Simulation summary

* gas-phase reaction RuH2(PF3)4 → RuH(PF3)4 + H: a collision-limit estimate on PBE0-D3(BJ) (remark: not checked against measurements) maximum possible log10 k∞ at 200 °C, k∞ in s⁻¹ -17.1, maximum possible log10 k∞ at 300 °C, k∞ in s⁻¹ -11.2, maximum possible log10 k∞ at 400 °C, k∞ in s⁻¹ -7.1
* Pca2_1 ZrO<sub>2</sub>:(La,Ce) with 12.5% La and 6.25% Ce on the cation sublattice and 3.12% charge-compensating V_O on the O sublattice, stress-free, one quasi-random Zr26La4Ce2O62 cell: r²SCAN+rVV10 (remark: the polar phase is strongly distorted) mean static dielectric constant at fixed strain 29.4, static dielectric constant along the long a axis at fixed strain 25.1, ε<sub>22</sub>^S (static) 29.4, clamped static relative permittivity along the polar axis c 33.8
* α-cristobalite SiO2(101) with 4.9 single silanols per nm², Cl atom (in CHCl3MoO2; bonded to Mo; Cl-Mo 2.26 Å) of the adsorbed product of the step O-MoCl4* + HCOOH → O-MoCl3(O2CH)* + HCl (earlier: MoCl5 binds at O-H and loses Cl as HCl), coverage 0.61 per nm²: PBEsol ΔSCF on r²SCAN+rVV10 geometries (remark: not checked against measurements; the product may have lower forms) chemical shift ΔE<sub>b</sub> of the chlorine 2p3/2 binding energy relative to chlorine bonded to hydrogen in HCl vapour -2.14 eV
* the gas-phase reaction SnH3(NiPr2) → SnH3(NHiPr) + propene: CCSD(T)//PBE0-D3(BJ) (remark: not checked against measurements) ΔH^‡(298 K), single step 254.6 kJ mol⁻¹
* the reaction MoO(PhMe)* → MoO* + PhMe* on Mo(110): r²SCAN+rVV10//rev-vdW-DF2 (remark: the same calculation in rev-vdW-DF2 missed its lab check; the saddle has no imaginary mode on a rigid slab) barrier height from the adsorbed reactant to the transition state 0.98 eV
* cleavage of the Si–O bond by aqueous OH⁻ in the Si(OH)<sub>2</sub>F-OSiH<sub>3</sub> cluster model of SiO<sub>2</sub>, 1 further explicit water, etchant at 1 mol/L, associative path: DLPNO-CCSD(T)/CBS//B3LYP-D4 plus ωB97M-V/SMD solvation (remark: this method missed its lab check; with so few waters the separated reactants lie too high, so the etchant seems too reactive) free energy of the pre-reaction complex with respect to the isolated reactants at 25 °C -42.9 kJ mol⁻¹, Gibbs free energy of the first transition state (Si-O bond formation and H transfer) relative to the separated reactants at 25 °C 9.7 kJ mol⁻¹, ΔG<sub>IM</sub> relative to the sum of the isolated reactants (adduct intermediate, T = 25 °C) -53.9 kJ mol⁻¹, relative free energy of TS2 at 25 °C (Si-O cleavage, separated reactants taken as zero) -15.9 kJ mol⁻¹, free energy of the product complex with respect to the isolated reactants at 25 °C -37.7 kJ mol⁻¹
* fluorinated silicate glass (SiOF) containing 7 at.% F (Si<sub>36</sub>F<sub>8</sub>O<sub>68</sub> cell), one H2 molecule, at one cell's bottleneck, in a ring of 12 Si and 12 O atoms, centred 2.5 Å from the nearest atom of the undisturbed glass, closest contact H to O 2.39 Å, at the transition state: r²SCAN+rVV10 (remark: the glass is a bond-switching model) harmonic vibrational frequency of the guest's highest mode with the glass atoms frozen 4400 cm-1, 2nd highest harmonic frequency from the guest-only partial Hessian 420 cm-1, ω<sub>harm</sub> of the guest (3rd highest mode, fixed host) 280 cm-1, rigid-host harmonic frequency ω of guest mode 4 (in descending order of frequency) 260 cm-1, rigid-host harmonic frequency ω of guest mode 5 (in descending order of frequency) 170 cm-1
* (Ca, Ti)-codoped AlN in the rocksalt structure (8.33% and 8.33% of cation sites, respectively), stress-free, one quasi-random Al40Ca4Ti4N48 cell: HSE06 on r²SCAN+rVV10 geometries (remark: this method missed its lab check) calculated band gap (counting any defect levels) 2.46 eV
* low-density amorphous InGaZnO<sub>4</sub> (5.24 g/cm³), In atom (bonded to 4 O; 3.59 Å from the defect) at an O vacancy holding one H (charge -1; as H on metal; the missing O was bonded to 2 In, 1 Ga and 1 Zn; nearest metals Zn at 1.8 Å, Ga at 1.9 Å, In at 2.0 Å, In at 2.6 Å and In at 3.8 Å): r2SCAN meta-GGA (remark: not checked against measurements; a learned potential made the glass; it may ionize in a larger cell; metals trap two of the electrons, and in HSE06 such forms are almost never as stable as charge +1; without the cell's charged background, about 0.2 eV higher per unit of positive charge; with the core hole its sign may differ) In 1s XPS binding energy shift (initial-state approximation) referenced to the mean of all In sites in the defect-free film -0.14 eV, In 1s binding energy shift without final-state effects, relative to the same atom in the absence of the defect -0.16 eV
* clean (110) surface of tungsten, reaction PhSH → SPh* + H* (by S-H scission; PhSH = benzenethiol), 1.13 nm² cell: rev-vdW-DF2//r²SCAN+rVV10 (remark: not checked against measurements) energy change of reaction from isolated reactants to adsorbed products -5.20 eV
* aluminum at the coincidence-lattice interface of copper (111) with the titanium-terminated (111) face of TiN, one solute atom per 0.66 nm², matched at 4:3 surface cells, rotated by 30°, TiN strained by -2.4% and -2.4%: RPBE (remark: the same calculation in r2SCAN missed its lab check; an idealized interface, with no sites tried inside the TiN; the conductor would break within itself first) Δ(2γ_int) per solute atom in the Rice-Wang model, solute on the TiN fracture surface (negative = embrittling) 0.93 eV
* two-atom system of uncharged Cl and Zn in free space, lowest electronic state found, relative to the separate atoms: scalar-relativistic MP2 (remark: not checked against measurements) potential energy of interaction with the atoms 0.2 Å apart 9616.9 eV, potential energy of interaction with the atoms 0.25 Å apart 5982.5 eV, potential energy of interaction with the atoms 0.3 Å apart 3858.5 eV, potential energy of interaction with the atoms 0.35 Å apart 2593.3 eV, potential energy of interaction with the atoms 0.4 Å apart 1819.6 eV, potential energy of interaction with the atoms 0.45 Å apart 1327.2 eV
* two-atom system of uncharged Mo and I in free space, lowest electronic state found, head-on collision, by centre-of-mass energy: scalar-relativistic MP2 (remark: not checked against measurements) r<sub>min</sub> at 1 eV 2.028 angstrom, r<sub>min</sub> at 3 eV 1.944 angstrom, r<sub>min</sub> at 10 eV 1.770 angstrom, r<sub>min</sub> at 30 eV 1.540 angstrom, r<sub>min</sub> at 100 eV 1.245 angstrom, r<sub>min</sub> at 300 eV 0.971 angstrom
* amorphous SiN:H network in which H makes up 20% of the atoms (Si<sub>44</sub>N<sub>62</sub>H<sub>26</sub> cell), reaction Si-H + HF → Si-F + H2 of one molecule with one Si-H bond, at one 1.47 Å bond picked as typical, with the attacked Si bonded to H at 1.47, N at 1.74, N at 1.75 and N at 1.77 Å, and the leaving H to 1 Si: transition-state theory on r²SCAN+rVV10 (remark: not checked against measurements; the glass is a bond-switching model; may be several orders of magnitude too high; no tunnelling or back reaction) log10(k/s⁻¹) at 25 °C, with the molecule already next to the bond -19.6, base-10 logarithm of the per-bond reaction rate in s⁻¹ under equilibrium with the gas phase (p = 1 bar, T = 25 °C) -19.6
* ruthenium metal (Ru) (P6<sub>3</sub>/mmc, No. 194), hafnium diffusion by exchange with a vacancy, on Ru's site, paired with a vacancy of Ru: r2SCAN meta-GGA net atomic charge of Hf from Bader analysis, lowest-energy state 1.63 e, magnetic moment of Hf in the lowest-energy state 0.0 μ_B, relaxation volume Ω<sub>rel</sub> of the lowest-energy state 1.8 Å3, shortest Hf-Ru distance in the lowest-energy state 2.64 angstrom
* gaseous ScH, name: scandium monohydride: binary-encounter-Bethe (BEB) theory on Hartree-Fock orbitals with an ωB97M-V threshold (remark: not checked against measurements; its ionization threshold is unsure; Hartree-Fock's electronic state may differ from DFT's; a ground state's spin is unsure; spin-contaminated) electron-impact total ionization cross section (TICS) at 50 eV 5.77 Å², electron-impact total ionization cross section (TICS) at 70 eV 5.48 Å², electron-impact total ionization cross section (TICS) at 100 eV 4.97 Å², electron-impact total ionization cross section (TICS) at 200 eV 3.66 Å², electron-impact total ionization cross section (TICS) at 500 eV 2.07 Å², electron-impact total ionization cross section (TICS) at 1000 eV 1.24 Å²